DFT results

r2SCAN+rVV10 run on (100) HfF4 surface, ligand transfer F* + B(CH3)3 → CH3* + BF(CH3)2, which hands CH3 to a top Hf atom (originally bonded to 6 F), 1.52 nm² slab cell finished: C-Hf separation at the saddle point (bond formed in the reaction) = 2.25 Å, B-F separation at the saddle point (bond formed in the reaction) = 1.48 Å, interatomic B-C distance in the activated complex (bond cleaved by the reaction) = 2.29 Å, interatomic F-Hf distance in the activated complex (bond cleaved by the reaction) = 2.12 Å, ω_imag at the TS, lower bound on its absolute value = 169 cm⁻¹
r2SCAN+rVV10 run on am-HfO2 with 6.7 F per nm² of surface, ligand transfer F* + Al(CH3)3 → CH3* + AlF(CH3)2, which hands CH3 to a top Hf atom (originally bonded to 5 F and 1 O), 1.19 nm² slab cell (remark: one patch of a glass that a learned potential made; the surface is metastable, as it has a lower form) finished: C-Hf separation at the saddle point (bond formed in the reaction) = 2.33 Å, Al-F separation at the saddle point (bond formed in the reaction) = 1.79 Å, interatomic Al-C distance in the activated complex (bond cleaved by the reaction) = 2.56 Å, interatomic F-Hf distance in the activated complex (bond cleaved by the reaction) = 2.15 Å, ω_imag at the TS, lower bound on its absolute value = 105 cm⁻¹